First-principles data

At the HSE06 level, the (11-20) surface of PtCu2Al2 (space group P3m1) (6.1 Å film) shows a DOS near EF (about ±0.2 eV) of 0.345 states/eV per atom.

At the r2SCAN level, a slab model of the (001) surface of Sc₃Zr₂Co₂ (approximately 15 Å thick, indexed in the ordered unit cell, with Y on the outermost Sc sites) shows a DOS near EF (about ±0.2 eV) of 1.179 states/eV per atom.